compound	system	theory	remark	result
amorphous ternary oxide containing gallium and zinc in a mole ratio of 1 to 5	Zn atom (bonded to 4 O; 3.93 Å from the defect) (the lower in coupling of 2 such) at an O vacancy holding one H (charge +1; as H on metal; the missing O was bonded to 1 Ga and 3 Zn; nearest metals Zn at 1.7 Å, Zn at 2.1 Å, Zn at 2.2 Å, Ga at 3.0 Å and Zn at 3.4 Å)	LAK on r2SCAN geometries	such values missed their lab check; a learned potential made the glass	⁶⁷Zn quadrupole coupling C_Q (eQV_zz/h) -16.1 MHz
amorphous ternary oxide containing indium and zinc in a mole ratio of 1 to 2	Zn atom (with a share of the trapped electrons; neighbours O at 1.94, 2.03 and 2.03 Å; nearest metal Zn at 2.47 Å; 1.72 Å from the defect) at an O vacancy (charge 0; the missing O was bonded to 5 Zn; nearest metals Zn at 1.7 Å, Zn at 1.8 Å, Zn at 2.0 Å, Zn at 2.1 Å and Zn at 2.5 Å)	r2SCAN meta-GGA	such values missed their lab check; a learned potential made the glass; it may ionize in a larger cell	⁶⁷Zn quadrupole coupling C_Q (eQV_zz/h) -12.5 MHz; ηQ 0.56
amorphous ternary oxide containing indium and zinc in a mole ratio of 1 to 3	Zn atom (bonded to 4 O; 3.38 Å from the defect) at an O vacancy holding one H (charge -1; as H on metal; the missing O was bonded to 2 In and 1 Zn; nearest metals Zn at 1.9 Å, In at 2.1 Å, In at 2.2 Å, Zn at 2.6 Å and Zn at 2.9 Å)	LAK on r2SCAN geometries	such values missed their lab check; a learned potential made the glass; it may ionize in a larger cell; metals trap two of the electrons, and in HSE06 such forms are almost never as stable as charge +1	⁶⁷Zn quadrupole coupling C_Q (eQV_zz/h) 49.4 MHz
amorphous ternary oxide containing gallium and zinc in a mole ratio of 2 to 1	Zn atom (with a share of the trapped electrons; neighbours O at 1.98, 1.99 and 2.14 Å; nearest metal Ga at 2.44 Å; 3.31 Å from the defect) at interstitial H (charge -1; as a hydroxyl; nearest metals Ga at 2.4 Å, Zn at 2.7 Å, Ga at 2.7 Å, Ga at 3.0 Å and Zn at 3.1 Å)	HSE06 on r2SCAN geometries	such values missed their lab check; a learned potential made the glass; metals trap two of the electrons	⁶⁷Zn quadrupole coupling C_Q (eQV_zz/h) 20.4 MHz; ηQ 0.34
amorphous ternary oxide containing indium and zinc in a mole ratio of 1 to 5	Zn atom (bonded to 4 O at 1.92 to 2.11 Å), defect-free, melt-quenched sample 5	LAK on r2SCAN geometries	such values missed their lab check; a learned potential made the glass	⁶⁷Zn quadrupole coupling C_Q (eQV_zz/h) -23.9 MHz
amorphous ternary oxide containing gallium and zinc in a mole ratio of 1 to 2	Zn atom (bonded to 4 O; 3.68 Å from the defect) at an O vacancy holding one H (charge -1; as H on metal; the missing O was bonded to 1 Ga and 2 Zn; nearest metals Zn at 1.3 Å, Zn at 2.0 Å, Ga at 2.7 Å, Ga at 3.2 Å and Ga at 3.4 Å)	HSE06 on r2SCAN geometries	such values missed their lab check; a learned potential made the glass; metals trap two of the electrons, and in HSE06 such forms are almost never as stable as charge +1	⁶⁷Zn quadrupole coupling C_Q (eQV_zz/h) 20.3 MHz
amorphous indium gallium zinc oxide with an atomic ratio of In:Ga:Zn = 1:1:4	Zn atom (bonded to 4 O; 2.48 Å from the defect) at interstitial H (charge -1; as a hydroxyl; nearest metals Zn at 2.5 Å, In at 2.6 Å, Zn at 2.9 Å, In at 2.9 Å and Zn at 3.4 Å)	HSE06 on r2SCAN geometries	such values missed their lab check; a learned potential made the glass; metals trap two of the electrons, and in HSE06 such forms are almost never as stable as charge +1; includes a lasting rearrangement of the glass	⁶⁷Zn quadrupole coupling C_Q (eQV_zz/h) 29.1 MHz
amorphous ternary oxide containing indium and zinc in a mole ratio of 1 to 1	Zn atom (bonded to 4 O; 3.08 Å from the defect) at an O vacancy holding one H (charge +1; as H on metal; the missing O was bonded to 1 In and 3 Zn; nearest metals In at 1.8 Å, Zn at 2.1 Å, Zn at 2.3 Å, Zn at 3.1 Å and Zn at 3.3 Å)	HSE06 on r2SCAN geometries	such values missed their lab check; a learned potential made the glass; includes a lasting rearrangement of the glass	⁶⁷Zn quadrupole coupling C_Q (eQV_zz/h) 50.5 MHz
amorphous indium gallium zinc oxide with an atomic ratio of In:Ga:Zn = 2:1:3	Zn atom (bonded to 4 O at 1.96 to 2.02 Å), defect-free, melt-quenched sample 3	r2SCAN with semicore states	such values missed their lab check; a learned potential made the glass	⁶⁷Zn quadrupole coupling C_Q (eQV_zz/h) 22.9 MHz
amorphous indium gallium zinc oxide with an atomic ratio of In:Ga:Zn = 3:1:2	Zn atom (bonded to 3 O; to 4 O without the defect; 1.66 Å from the defect) at an O vacancy (charge 0; the missing O was bonded to 1 In and 2 Zn; nearest metals Zn at 1.7 Å, Zn at 1.8 Å, In at 1.8 Å, In at 3.2 Å and Ga at 3.5 Å)	r2SCAN meta-GGA	such values missed their lab check; a learned potential made the glass	⁶⁷Zn quadrupole coupling C_Q (eQV_zz/h) -13.0 MHz; ηQ 0.17
amorphous ternary oxide containing gallium and zinc in a mole ratio of 1 to 1	Zn atom (bonded to 4 O at 1.93 to 2.03 Å) (the lower in coupling of 2 such), defect-free, melt-quenched sample 4	r2SCAN with semicore states	such values missed their lab check; a learned potential made the glass; the sign means little, as η is near 1	⁶⁷Zn quadrupole coupling C_Q (eQV_zz/h) 16.4 MHz
amorphous indium gallium zinc oxide with an atomic ratio of In:Ga:Zn = 4:1:1	Zn atom (bonded to 4 O at 1.88 to 2.05 Å), defect-free, melt-quenched sample 7	r2SCAN with semicore states	such values missed their lab check; a learned potential made the glass	⁶⁷Zn quadrupole coupling C_Q (eQV_zz/h) 21.8 MHz
amorphous In-Zn oxide (In:Zn = 2:1)	Zn atom (bonded to 4 O; to 5 O without the defect; 1.85 Å from the defect) at an O vacancy (charge +2; the missing O was bonded to 1 In and 3 Zn; nearest metals Zn at 1.8 Å, Zn at 2.0 Å, In at 2.7 Å, Zn at 2.7 Å and In at 3.3 Å)	LAK on r2SCAN geometries	such values missed their lab check; a learned potential made the glass	⁶⁷Zn quadrupole coupling C_Q (eQV_zz/h) 17.2 MHz
amorphous ternary oxide containing indium and zinc in a mole ratio of 5 to 1	Zn atom (bonded to 4 O; 2.93 Å from the defect) at interstitial H (charge -1; as H on metal; nearest metals In at 1.8 Å, Zn at 1.9 Å, In at 2.8 Å, Zn at 2.9 Å and In at 2.9 Å)	HSE06 on r2SCAN geometries	such values missed their lab check; a learned potential made the glass; usually not the lowest form at this charge; the sign means little, as η is near 1	⁶⁷Zn quadrupole coupling C_Q (eQV_zz/h) -23.3 MHz
amorphous indium gallium zinc oxide with an atomic ratio of In:Ga:Zn = 1:3:6	Zn atom (bonded to 4 O; 3.44 Å from the defect) at an O vacancy holding one H (charge +1; as H on metal; the missing O was bonded to 1 Ga and 3 Zn; nearest metals Ga at 1.7 Å, Zn at 2.0 Å, Zn at 2.1 Å, Zn at 2.6 Å and Zn at 3.4 Å)	LAK on r2SCAN geometries	such values missed their lab check; a learned potential made the glass	⁶⁷Zn quadrupole coupling C_Q (eQV_zz/h) 17.7 MHz
amorphous indium gallium zinc oxide with an atomic ratio of In:Ga:Zn = 1:2:1	Zn atom (bonded to 4 O; 3.44 Å from the defect) (the lower in coupling of 2 such) at interstitial H (charge -1; as H on metal; nearest metals Ga at 1.6 Å, In at 2.1 Å, Zn at 2.9 Å, Zn at 3.4 Å and Zn at 3.4 Å)	HSE06 on r2SCAN geometries	such values missed their lab check; a learned potential made the glass; usually not the lowest form at this charge; includes a lasting rearrangement of the glass	⁶⁷Zn quadrupole coupling C_Q (eQV_zz/h) -34.1 MHz
amorphous ternary oxide containing gallium and zinc in a mole ratio of 5 to 1	Zn atom (bonded to 3 O; 3.90 Å from the defect) at an O vacancy (charge 0; the missing O was bonded to 3 Ga; nearest metals Ga at 1.4 Å, Ga at 1.6 Å, Ga at 2.6 Å, Ga at 3.3 Å and Ga at 3.3 Å)	r2SCAN meta-GGA	such values missed their lab check; a learned potential made the glass; includes a lasting rearrangement of the glass	⁶⁷Zn quadrupole coupling C_Q (eQV_zz/h) 42.0 MHz; ηQ 0.42
amorphous indium gallium zinc oxide with an atomic ratio of In:Ga:Zn = 1:1:2	Zn atom (neighbours O at 1.94, 1.98 and 2.08 Å; H at 1.66 Å; nearest metal Zn at 2.68 Å; 1.66 Å from the defect) at an O vacancy holding one H (charge +1; as H on metal; the missing O was bonded to 1 In and 2 Zn; nearest metals Zn at 1.9 Å, Zn at 1.9 Å, In at 2.8 Å, Ga at 3.2 Å and Ga at 3.4 Å)	LAK on r2SCAN geometries	such values missed their lab check; a learned potential made the glass	⁶⁷Zn quadrupole coupling C_Q (eQV_zz/h) 19.2 MHz; ηQ 0.59
amorphous InGaZnO4	Zn atom (bonded to 4 O; 3.67 Å from the defect) at an O vacancy holding one H (charge -1; as H on metal; the missing O was bonded to 2 Ga and 1 Zn; nearest metals Ga at 1.5 Å, Ga at 1.5 Å, Zn at 2.0 Å, Zn at 3.8 Å and In at 3.8 Å)	HSE06 on r2SCAN geometries	such values missed their lab check; a learned potential made the glass; metals trap two of the electrons, and in HSE06 such forms are almost never as stable as charge +1	⁶⁷Zn quadrupole coupling C_Q (eQV_zz/h) 30.8 MHz
amorphous indium gallium zinc oxide with an atomic ratio of In:Ga:Zn = 5:1:6	Zn atom (bonded to 4 O; 2.15 Å from the defect) at an O vacancy holding one H (charge -1; as H on metal; the missing O was bonded to 4 Zn; nearest metals Zn at 1.8 Å, Zn at 1.9 Å, Zn at 2.1 Å, Zn at 2.1 Å and Ga at 3.5 Å)	HSE06 on r2SCAN geometries	such values missed their lab check; a learned potential made the glass; it may ionize in a larger cell; metals trap two of the electrons, and in HSE06 such forms are almost never as stable as charge +1	⁶⁷Zn quadrupole coupling C_Q (eQV_zz/h) 36.0 MHz